First-principles data

- orthorhombic V$_3$GaC(110) surface (Cmcm, orthorhombic), 11.3 Å film: PBEsol E$_{surf}$ 3.14 J m⁻²
- rhombohedral Cu$_2$SnBr$_6$ (R$\bar{3}$, rhombohedral), sheet, 2 layers: HISS theoretical smallest direct gap 2.212 eV
- Nb2Ir2In (P4/mbm), (100) surface, 3.8 Å film: rev-vdW-DF2 (remark: doubtful: it includes the strain energy of another functional's geometry) E$_{surf}$ 2.23 J m⁻²
- cubic Pd$_3$In (Pm$\bar{3}$m, cubic), Sb substitutional on Pd (SbPd), 1 in 24: PET-OMat-S (machine-learned potential) energy of substitution -0.61 eV
- monoclinic Mg$_2$TeO$_5$ (C2/c, monoclinic), Sb substitutional on Mg (SbMg), 1 in 12: r2SCAN total spin moment per cell 1 Bohr magnetons, largest atomic spin magnetic moment 0.194 Bohr magnetons
- tetragonal Mg$_2$CdZnSe$_4$(100) surface (I$\bar{4}$2m, tetragonal), 8.9 Å film: WC theoretical band-gap energy 0.51 eV
- monoclinic WMoS$_2$Te$_2$ (P2$_1$/m, monoclinic), Bi substitutional on Mo (BiMo), 1 in 4: PET-OMat-S (machine-learned potential) (remark: doubtful: it includes the strain energy of another functional's geometry) energy of substitution 3.48 eV
- cubic ZrAuZn$_2$(110) surface (F$\bar{4}$3m, cubic), 6.8 Å film: PET-OMat-S (machine-learned potential) E$_{surf}$ 1.16 J m⁻²
- In3BAs2Sb2 (Cm): r2SCAN atomic volume 27.1 A^3/atom
- CaOBr, Te substitutional on Br (TeBr) in a sheet, 1 in 8: r2SCAN (remark: doubtful) electron affinity (EA) 6.06 eV
- monoclinic Ag$_7$Cu$_2$ (C2/m, monoclinic), neutral missing Ag atom (VAg) (site 2 of 4), 36-atom cell: r2SCAN avg. 1NN radial relaxation around the defect (+ outward, − inward) -0.032 Å, maximum displacement of a host atom from its unrelaxed position 0.057 Å
- orthorhombic Cd$_2$BiAsO$_6$ (Cmc2$_1$, orthorhombic), neutral interstitial Cd (Cd$_{i}$), 40-atom cell, from the pure elements: r2SCAN+SOC (remark: doubtful: it includes the strain energy of another functional's geometry) ΔE$_f$ 3.00 eV
- K2RhF6 (P-3m1): SevenNet-0 (machine-learned potential) atomic volume 15.6 A^3/atom
- cuprite (Cu$_2$O), Be substitutional on Cu (BeCu), 12.5% Be: r2SCAN avg. dopant–NN distance (2 neighbors) 1.539 Å, volume change per atom -7.500 %
- KNa2GaH6 (Fm-3m): PET-OMAD-S (machine-learned potential) atomic volume 14.3 A^3/atom
- monoclinic Sc$_3$Hf$_2$NbN$_6$ (C2/m, monoclinic): HSE06 theoretical band-gap energy 0.00 eV
- Pt$_2$SSe$_3$, Sb substitutional on Se (SbSe) (site 5 of 6) in a sheet, 8.33% Sb: optB88-vdW (remark: doubtful) electron work function 5.88 eV
- Zn4SSe2Te (Amm2), In substituting for Zn (next to 2 Se and 2 Te), 1 in 16: HSE06 theoretical largest E$_g$ near the Fermi energy 1.419 eV, theoretical electronic gap between occupied and empty levels 0.000 eV
- cubic TiMnRuSn (F$\bar{4}$3m, cubic): PBEsol+DMFT largest long-lived d-shell local moment in the paramagnetic state 1.252 Bohr magnetons, highest instantaneous on-site magnetic moment of the d electrons 2.261 Bohr magnetons
- Co2Pt2Ni7 (C2/m): optPBE-vdW total magnetic moment per atom 0.76 μ_B/atom
- ZrTiAg, (101) film, about 10 Å thick: HSE12 electronic DOS in a window of about ±0.2 eV centered on the Fermi energy 0.611 states/eV per atom
- monoclinic ZrTi$_3$V$_2$Si$_6$ (Pm, monoclinic), neutral Si-on-Ti antisite (Si$_{Ti}$) (next to 8 Si and 4 Ti), 24-atom cell: r2SCAN+SOC electronic DOS in a window of about ±0.4 eV centered on the Fermi energy 0.611 states/eV per atom
- γ-GaSe (R3m, rhombohedral), Hf substitutional on Ga (HfGa) (site 2 of 2), 1 in 14: vdW-DF-C09 total spin moment per cell 1 Bohr magnetons, largest atomic spin magnetic moment 0.543 Bohr magnetons
- TaVMo, (100) film, about 8 Å thick (on the ordered crystal's own axes), with Cr for the outermost V: rMS-RPBEl total magnetic moment per atom 0.38 μ_B/atom
- Ca7Sn2GeN2 (Cmmm): MS1 electronic DOS in a window of about ±0.4 eV centered on the Fermi energy 0.172 states/eV per atom
- rhombohedral MgSe$_2$ (R$\bar{3}$m, rhombohedral), neutral Mg-on-Se antisite (MgSe), 24-atom cell: PBEsol electronic DOS in a window of about ±0.4 eV centered on the Fermi energy 0.170 states/eV per atom
- Zr4IrPt7Ag4 (C2/m), close pair: PBEsol (remark: doubtful) pair interaction energy (negative = attractive) 0.007 eV
- MgScNO (P4/mmm), neutral N vacancy, 32-atom cell: r2SCAN avg. 1NN radial relaxation around the defect (+ outward, − inward) 0.062 Å, maximum displacement of a host atom from its unrelaxed position 0.075 Å
- monoclinic Ba$_4$Au$_2$AsP (P2/m, monoclinic), Si substitutional on P (SiP), 1 in 4: HSE03 (remark: doubtful) theoretical largest E$_g$ near the Fermi energy 0.631 eV, theoretical electronic gap between occupied and empty levels 0.631 eV
- tetragonal SnHg$_3$Se$_4$(100) surface (I$\bar{4}$2m, tetragonal), 6.3 Å film: PBEsol E$_{surf}$ 0.29 J m⁻²
- beta-SrCN$_2$(10$\bar{1}$0) surface (R$\bar{3}$m, rhombohedral), 6.8 Å film: PBEsol valence band maximum below the vacuum level 5.04 eV
- tetragonal Au$_2$Cu$_2$SnBi(100) surface (I4mm, tetragonal), 8.4 Å film: BEEF-vdW (remark: doubtful) electronic DOS in a window of about ±0.2 eV centered on the Fermi energy 0.410 states/eV per atom